Computed values

With r²SCAN, we obtain for Dy-doped wurtzite GaN with Dy on 33.3% of cation sites (unstressed, disorder represented by a single Ga$_{32}$Dy$_{16}$N$_{48}$ quasirandom cell) (remark: the same calculation in r2SCAN+rVV10 missed its lab check) an ε$_∞$ perpendicular to c of 6.07 and an ε$_{zz}$^∞ (z ∥ c) of 6.13.
With r²SCAN, we obtain for the point defect H$_\text{i}$ in vanadium mononitride (space group P-6m2) (ground-state configuration, H adjacent to 3 V and 6 N) a net Bader charge of hydrogen of -0.33 e and a volume of the H atom's Bader basin of 2.8 Å³.
Calculations on an H interstitial at the Σ3 (112)[1-10] symmetric tilt grain boundary of CsCl-type RuAl (areal solute density 1.15 atoms/nm²) with r²SCAN yield a minimum H–Ru separation of 1.80 Å, a minimum H–Al separation of 2.03 Å, a Bader charge on the hydrogen solute of -0.45 e and an expansion normal to the boundary relative to the clean boundary of 0.02 Å.
With r2SCAN+rVV10, we obtain for Rh4 cluster adsorbed on monolayer WS$_2$ (no reaction with the surface) (remark: this method missed its lab check) an energy of the heaped or upright form less the flat-lying form of -0.70 eV.
With ωB97M-V//ωB97X-D3(BJ), we obtain for gaseous ZrHF⁻ (anion of: fluorohydridozirconium) a GS spin multiplicity of 2.
Calculations on the initial uptake of RuO4 after the inhibitor butylamine (100 Pa; a layer with a one-molecule gap in each cell wherever it stays) on pair of bare Ru(0001) and, as its reference, amorphous SiO$_2$ with 4.1 OH/nm² (precursor supplied at 10 Pa) with transition-state theory on rev-vdW-DF2//r2SCAN+rVV10 (no better than guessing on published processes) (remark: this method missed its lab check on sticking probabilities; first steps on ideal surfaces, not a film's selectivity; one patch of a glass that a learned potential made; the limits are for a further step that takes 1 s or no time; the slab has a lower form; this approach missed its lab check on selectivity; uptake on Ru(0001) may be too high) yield a log10 uptake-rate ratio, Ru(0001) over SiO$_2$, at 150 °C (lower bound) of 12.2, a log10 uptake-rate ratio, Ru(0001) over SiO$_2$, at 250 °C (lower bound) of 10.7, a log10 uptake-rate ratio, Ru(0001) over SiO$_2$, at 350 °C (lower bound) of 9.6, an upper bound on log10 of the uptake-rate ratio, Ru(0001) to SiO$_2$, at 150 °C of 24.7, an upper bound on log10 of the uptake-rate ratio, Ru(0001) to SiO$_2$, at 250 °C of 23.1 and an upper bound on log10 of the uptake-rate ratio, Ru(0001) to SiO$_2$, at 350 °C of 21.9.
With r2SCAN with half a core hole, we obtain for an O atom (neighbours Zn at 1.96 Å (which has 4 O), Zn at 2.05 Å (4 O), In at 2.11 Å (5 O), In at 2.31 Å (6 O)) in a-InGaZnO (In:Ga:Zn = 3:1:2) (sample 1, generated by quenching, no defect introduced, smeared by 1 eV, energy axis anchored to the peak position measured for ZnO) (remark: not checked against measurements; a learned potential made the glass) an O K-edge absorption intensity at the top of peak 1 of 3 (as a cross section) of 1.01 Mb, an oxygen K-edge photoabsorption cross section at peak 2 of 3 of 0.83 Mb and an O K-edge absorption cross section at the 3rd of 3 peaks of 0.47 Mb.
With RPBE on rescaled r2SCAN geometries, we obtain for a free-standing (10-10) slab, 0.76 nm thick, of tungsten monocarbide (space group P-6m2) (6-atomic-layer slab, asymmetrically terminated, topmost layer C, 300 K, J ∥ [1-210]) (remark: not checked against measurements; a lower magnetic state may have been missed; functionals differ widely on its moments) a ballistic electrical conductance per unit transverse length of 11.1 G₀/nm, a ballistic Landauer conductance per cross-sectional area G/A of 1.12 ×10¹⁵ S/m², a ballistic conductance per unit area normalised by its bulk value of 4.09 and an electrical conductivity normalized to the bulk value for the same constant relaxation time of 3.63.
Calculations on the gas-phase reaction GaCl2(NHtBu) → GaCl2(NH2) + Me2C=CH2 with transition-state theory on r2SCAN-D4//PBE0-D3(BJ) (remark: not checked against measurements) yield a log10 k∞ (s⁻¹) at 200 °C of -15.2, a log10 k∞ (s⁻¹) at 300 °C of -10.1 and a log10 k∞ (s⁻¹) at 400 °C of -6.6.
Calculations on an In atom (with a share of the trapped electrons; neighbours O at 2.22, 2.27, 2.29, 2.31 and 2.31 Å; nearest metal Zn at 2.68 Å; 4.77 Å from the defect) at interstitial H (charge -1; as a hydroxyl; nearest metals Zn at 2.4 Å, Zn at 2.4 Å, In at 2.7 Å, In at 2.7 Å and Ga at 2.7 Å) in amorphous In-Ga-Zn oxide (In:Ga:Zn = 5:1:3) with r²SCAN (remark: such values missed their lab check, which had only other elements; a learned potential made the glass; it may ionize in a larger cell; metals trap two of the electrons, and in HSE06 such forms are almost never as stable as charge +1) yield a C_Q (e²qQ/h) of ¹¹⁵In of 224 MHz and a η$_Q$ of 0.73.
Calculations on randomly placed Cu vacancies in CuAl2 (space group I4/mcm) (6.2 per 100 lattice sites, or 19% of the Cu sites) with GGA-PBEsol yield a ρ of 4.15 g/cm3 and a volume change relative to the perfect crystal with the same number of lattice sites (uncertainty at least 0.5 percentage points) of -2.6 %.
With HSE, we obtain for the point defect F$_\text{O}$ in m-zirconium oxide (at the 4e position, surrounded by 3 zirconium and 1 oxygen atoms averaging 2.21 Å away) a closest fluorine–zirconium distance, charge state +1 of 2.17 Å and an off-centre displacement of the F atom at charge +1 of 0.07 Å.
With transition-state theory on RPBE//r2SCAN+rVV10, we obtain for the etch step *HfF5 + *O + HF(g) + H2O(g) → *HfF5-F + *O-H + H2O(g) (HF splitting its H-F bond over HfF5 and O, with H2O as the proton's relay) on a-HfO$_2$ with 6.7 F/nm² (at a site where one Hf atom starts bonded to F at 1.89, F at 2.06, F at 2.09, F at 2.15, F at 2.16, O at 1.96 Å, 1.19 nm² cell) (remark: not checked against measurements; a barrierless path may exist; a higher saddle may lie on the way; a lower path may exist; one patch of a glass that a learned potential made; one site of one small amorphous model; the products lie above the transition state; the saddle may be that of another motion; the surface is metastable, as it has a lower form) a log10 of the surface reaction rate constant in s⁻¹ at 25 °C, from the adsorbed state of 0.0, a log10 of the surface reaction rate constant in s⁻¹ at 250 °C, from the adsorbed state of 5.9 and a log10 of the surface reaction rate constant in s⁻¹ at 600 °C, from the adsorbed state of 9.0.
Calculations on the reactant complex of the gas-phase reaction Al(CH3CH(CH3)O)(CH3)2 + SiCl(OSiH3)3 → Al(CH3)2Cl + Si(OSiH3)3(OCH(CH3)2) (singlet; second reactant: a molecular model of a chloride; surface modeled: silica) with ωB97X-D3(BJ) yield a r(Si–O) for the bond made in the reaction of 1.82 Å and a Si–O Mayer BO (bond made in the reaction) of 0.76.
Calculations on a 4-atom Ir cluster on bare MgO(100) (unreacted with the surface) with HSE06+D3(BJ)//r2SCAN+rVV10 (remark: the same calculation in r2SCAN+rVV10 missed its lab check; the flat form isn't level) yield an energy of the heaped or upright form less the flat-lying form of -0.77 eV.
Calculations on gaseous IrO(OH)2⁻ (singlet, anion of: dihydroxooxoiridium) with r2SCAN-D4//ωB97X-D3(BJ) (remark: a ground state's spin is unsure) yield a S–T gap E$_{triplet}$ − E$_{singlet}$ (without ZPVE) of -0.01 eV.
Calculations on the gas-phase reaction MoOF4 + HOSiH2OSiH2OH → MoO(OSiH2OSiH2OH)F3 + HF (second reactant: a molecular model of a pair of neighbouring silanols; surface modeled: silica) with ωB97X-D3(BJ) yield a ΔS‡(298 K, 1 bar) relative to separated reactants on the singlet surface of -192.7 J/(mol K) and a vibrational zero-point component of Δ‡H on the singlet PES referenced to the separated reactants of -3.6 kJ/mol.
With LAK on r2SCAN geometries, we obtain for Si-site-doped SiGe (F-43m) with 8.7×10²⁰ Ga atoms per cm³ (3.7% of that sublattice) (periodically doped ordered alloy, neutral impurities, r2SCAN cell parameters from before doping, excluding SOC) (remark: the same calculation in HSE06 missed its lab check) a calculated bandgap shift upon doping, measured between the host-like band edges of -0.095 eV.
With PBE0-D3(BJ)//ωB97X-D3(BJ), we obtain for the fragmentation of GeI into germanium and iodine atoms in the vapor phase (remark: not checked against measurements; an atom's spin-orbit lowering may be too small) a BDE at 0 K of 2.98 eV.
With HSE06 on r2SCAN geometries, we obtain for an In atom (bonded to 5 O; 3.14 Å from the defect) at interstitial H (charge -1; as a hydroxyl; nearest metals In at 2.5 Å, In at 2.5 Å, In at 2.8 Å, In at 3.0 Å and In at 3.1 Å) in amorphous oxide of In and Ga in the atomic ratio 3:1 (remark: such values missed their lab check, which had only other elements; a learned potential made the glass; it may ionize in a larger cell; metals trap two of the electrons, and in HSE06 such forms are almost never as stable as charge +1; includes a lasting rearrangement of the glass) a C_Q (e²qQ/h) of ¹¹⁵In of 310 MHz.
With ωB97M-V//ωB97X-D3(BJ), we obtain for the gas-phase dissociation GaMe2(NEt2) → GaMe(NEt2) + CH3 (remark: not checked against measurements) a BDE at 0 K of 3.31 eV.
With TASK on r2SCAN+rVV10 geometries, we obtain for (001)-oriented polar orthorhombic HfO$_2$ (space group Pca2_1) between short-circuited niobium-terminated NbN(111) electrodes (abrupt monodomain MFM stack, ferroelectric of 8 cation layers, rs-NbN strained to its lattice, P with respect to cubic fluorite) (remark: the same calculation in r2SCAN+rVV10 missed its lab check; includes any change in the interface's bonding) a Φ$_n$(P away from electrode) − Φ$_n$(P toward electrode) of -0.69 eV.
With HSE06 + Boltzmann transport with a constant mean free path, we obtain for Hf$_5$NiSn$_3$ (space group P6$_3$/mcm) (structure optimized with r2SCAN) (remark: the same calculation in r2SCAN missed its lab check; so anisotropic that a polycrystal's value can lie far from the mean) a 1/(e·abs(mean R$_H$)) at 295 K of 7.10 ×10²² cm⁻³ and a ratio of Hall mobility to mean free path (in nm) at 295 K of 0.483 cm² V⁻¹ s⁻¹.
Calculations on an In atom (bonded to 5 O; 3.75 Å from the defect) at interstitial H (charge -1; as H on metal; nearest metals Ga at 1.7 Å, Ga at 1.7 Å, Ga at 2.8 Å, Ga at 3.1 Å and Zn at 3.3 Å) in amorphous In-Ga-Zn oxide (In:Ga:Zn = 2:1:1) with r²SCAN (remark: not checked against measurements; a learned potential made the glass; usually not the lowest form at this charge; without the cell's charged background, about 0.2 eV higher per unit of positive charge; with the core hole its sign may differ) yield an In 1s binding energy shift in the initial-state approximation, relative to the In mean in the pristine film of -0.28 eV and an In 1s binding energy shift in the initial-state approximation, relative to the same atom without the defect of 0.01 eV.